DFT results

According to r2SCAN+rVV10//rev-vdW-DF2, the reaction Rh(CH2CHCH2)3* + H* → Rh(CH2CHCH2)2* + CH3CHCH2* on Rh(100) (remark: the same calculation in rev-vdW-DF2 missed its lab check; a bond is so stretched that an adsorbate may be little more than its pieces; the saddle is only one stage's, and another may be higher; the barrier may be far too high, as the path may not begin at the reactant's lowest pose; the path may not begin at the reactant's pose; DFT didn't follow the whole path; the saddle is mainly another motion than the bond's breaking) has a barrier height from the separately adsorbed reactants of 1.15 eV.

According to optB88-vdW//rev-vdW-DF2, the reaction NH3* + Cl* → NH2* + HCl* on Mo(321) precovered with 7.2 Cl per nm² (1.11 nm² cell) (remark: the same calculation in rev-vdW-DF2 missed its lab check on clean surfaces' barriers; the barrier may be too high, as the path starts above the reactants' lowest state; the layer rearranges into a higher form than its reference, and a lower one may exist) has a barrier height from the separately adsorbed reactants of 2.02 eV and a reverse activation barrier from the separately adsorbed products of 0.71 eV.

According to RPBE//rev-vdW-DF2, the reaction Ru(Me-amd)2(CO)2* + O* → Ru(CH3NC(CH3)NCH2)(Me-amd)(CO)2* + OH* on Ru(0001) (Me-amd: N,N'-dimethylacetamidinate) (remark: the barrier may be far too high, as the path may not begin at the reactant's lowest pose) has a barrier height from the separately adsorbed reactants of 1.39 eV.

At the optB88-vdW//rev-vdW-DF2 level, *HCOOH + *F → *HCOO + *HF on Ir(100) (remark: the same calculation in rev-vdW-DF2 missed its lab check; a lower minimum lies just before the saddle; the top lies below the separated reactants or products) shows a barrier height from the separately adsorbed reactants of -0.02 eV.